First-principles data

When triclinic CaFeO(AsO4) (No. 2) is calculated with r²SCAN+U, the frequency of the most intense infrared-active mode is 649 1/cm, the integrated molar absorption coefficient of the strongest IR line is 1872 km/mol per formula unit, the summed intensity of all IR-active modes per unit volume is 67.30 km/mol per Å³, the ratio of strongest-line to total infrared intensity (I_max/I_tot) is 29 % and the highest Γ-point phonon frequency without LO–TO splitting is 860 1/cm.